Within LAK on r2SCAN+rVV10 geometries, hexagonal 2H-WS2 (P63/mmc) with W sites 3.12% occupied by V (5.7×10²⁰ dopants/cm³) (neutral dopants periodically arranged in the layered bulk, cell fixed to the undoped r2SCAN+rVV10 one, spin-orbit interaction omitted) (remark: not checked against measurements) is found to have an Ec(0.25 of K→H) − E_CBM in the undoped host of 0.163 eV and a change on doping of the conduction-band valley energy at 0.25 from K to H relative to EC of -0.031 eV.